Calculations on orthorhombic CaAu5Ge2 in Immm, No. 71 with DFT (r2SCAN) yield a density of states within about 0.2 eV of the Fermi energy of 0.303 states/eV per atom.
With DFT (LDA), we obtain for hexagonal Ti2Sn in P63/mmc, No. 194 (strained +2.4% in shear between [1-100] and [0001]) (remark: doubtful: the average over energy may be far from the value at the Fermi level itself, and can even change the other way) a density of states within about 0.2 eV of the Fermi energy of 0.669 states/eV per atom.
With r2SCAN+SOC, we obtain for FePt2Ni in P4/mmm (-0.75% biaxial strain in the (001) plane) a density of states within about 0.2 eV of the Fermi energy of 0.601 states/eV per atom, a maximum site-projected spin moment of 3.426 μ_B and a maximum absolute site-resolved orbital moment m_orb of 0.067 μ_B.
With BLYP, we obtain for RuRh in Pmma a density of states within about 0.2 eV of the Fermi energy of 1.161 states/eV per atom and an average electron speed at the Fermi level of 3.963 10⁵ m/s.